According to ωB97X-D3(BJ), gaseous W(NH2)⁻ (quintet, anion of: amidotungsten) has a d(W–N) of 2.014 Å.
At the r²SCAN-D4//ωB97X-D3(BJ) level, gas-phase negative ion formation via e⁻ + FeOF → FeO + F⁻ (remark: not checked against measurements; a ground state's spin is unsure) shows a thermodynamic threshold energy at 0 K of 1.73 eV.
At the r²SCAN molecular dynamics level, the recoil ejection of F from the surface of rearranged form of amorphous SiO2 with OH, then modified (added HF: 0.7 per nm²) (9.178 eV primary knock-on atom F, 1.47 Å deeper than the outermost atom, 1 F–Si bond to the slab, directed along the normal toward vacuum, 1.45 nm² cell, 0 K, one simulation) (remark: a learned potential made the glass) shows a potential energy gained by the system at time 5.75 fs of 1.52 eV, a potential energy gained by the system at time 12.3 fs of 3.48 eV, a potential energy gained by the system at time 18.69 fs of 4.84 eV, a potential energy gained by the system at time 27.52 fs of 5.97 eV, a potential energy gained by the system at time 38.02 fs of 6.49 eV and a potential energy gained by the system at time 50.02 fs of 6.79 eV.
According to r²SCAN with half a core hole, an O atom (neighbours Ga at 1.84 Å (which has 3 O), Zn at 1.94 Å (4 O), Zn at 1.95 Å (4 O), Zn at 2.36 Å (5 O); 3.33 Å from the defect) at an O vacancy (charge 0; the missing O was bonded to 2 Ga and 3 Zn; nearest metals Zn at 1.7 Å, Ga at 1.7 Å, Ga at 2.3 Å, Zn at 2.4 Å and Zn at 2.5 Å) in low-density amorphous InGaZnO<sub>4</sub> (5.53 g/cm³) (remark: such values missed their lab check; a learned potential made the glass) has an oxygen K-edge absorption threshold shift ΔE relative to the same atom in the absence of the defect of -0.78 eV and an O K-edge XAS centroid shift vs. the same atom in the defect-free structure of 0.24 eV.
According to r²SCAN-D4//ωB97X-D3(BJ), the gas-phase ion-pair formation e⁻ + SeH(OtBu) → SeH⁻ + OtBu⁺ (rearranged) + e⁻ (remark: not checked against measurements) has a thermodynamic threshold energy at 0 K of 5.87 eV.
At the DD-RSH-CAM level, Li at the Zn position in ZnO (remark: a lower state may be missing; the host's gap may be too wide; this method missed its lab check) shows a charge-state transition level (0/+1) referenced to the VBM of 0.76 eV, a charge-state transition level (0/+1) under the CBM of 3.18 eV, a charge-state transition level (-1/0) referenced to the VBM of 1.38 eV and a charge-state transition level (-1/0) under the CBM of 2.56 eV. In the lab, ZnO (P63mc) shows a defect level above the valence band of 300 meV (for Li, acceptor, Zn site) and a defect level above the valence band of 0.15 eV (for Li, acceptor, shallow state, EPR).
At the DD-RSH-CAM level, interstitial Mo in hexagonal BN (remark: a lower state may be missing; this method missed its lab check on levels) shows a free-to-bound emission linewidth at 300 K (hole capture in charge state 0) of 0.49 eV.
According to r²SCAN+rVV10, a gain peak (mostly the O-H stretch of weakly hydrogen-bonded OH bonded to two Al) in the infrared difference spectrum (after less before, reacting groups only, field normal to the surface, 20 cm-1 line width) of the step O-H* + O-MoF5* → (O)2MoF4* + HF (earlier: MoF6 binds at O-H and loses F as HF) on hydroxyl-covered (0001) face of alpha-Al<sub>2</sub>O<sub>3</sub> with 15.3 bridged OH groups/nm² (1.4 nm² per periodic cell) (remark: such values missed their lab check in r2SCAN+rVV10; the product may have lower forms) has a harmonic frequency ω of 3808 cm-1.